Simulation summary

[DFT (PBEsol)] HfMn₃NbTi (I4/mmm, #139): net magnetic moment μ = 0.08 μ_B/atom
[HSE06 hybrid DFT] Pt4Co3NiGa4 (P-1): net magnetic moment μ = 0.47 μ_B/atom
[r2SCAN meta-GGA] (112̄0)-oriented beta-uranium disilicide surface, 6.0 Å thick: net magnetic moment μ = 0.82 μ_B/atom
[r2SCAN meta-GGA] (001)-oriented InNiO₃ surface (Pnma, #62), 5.1 Å thick: net magnetic moment μ = 0.20 μ_B/atom
[PBEsol+U] TmPd2Sn (Fm-3m), (110) surface, 4.7 Å film: net magnetic moment μ = 0.26 μ_B/atom
[AM05] AlCo₁₂GaTa₂ (I4/mmm, #139): net magnetic moment μ = 0.67 μ_B/atom
[r2SCAN meta-GGA] (100)-oriented CoIn₂ surface (Fddd, #70), 3.9 Å thick: net magnetic moment μ = 0.51 μ_B/atom
[HSE06 hybrid DFT] MnAl (Pm-3m), (110) surface, 14.4 Å film: net magnetic moment μ = 1.86 μ_B/atom
[DFT-LDA] (112̄0)-oriented hcp nickel surface (P6₃/mmc, #194), 7.3 Å thick: net magnetic moment μ = 0.66 μ_B/atom
[HSE06 hybrid DFT] Fe₂Ni₅Pt₂, (100) thin film, roughly 12 angstroms thick, using the ordered phase's crystallographic axes, outermost nickel atoms replaced by manganese: net magnetic moment μ = 1.96 μ_B/atom
[DFT (PBEsol)] (001)-oriented As₂CuMg₂O₈ surface (P1̄, #2), 18.6 Å thick: net magnetic moment μ = 0.08 μ_B/atom
[r2SCAN meta-GGA] Mo2IrNiGe2 (P-4m2), (001) surface, 12.6 Å film: net magnetic moment μ = 0.29 μ_B/atom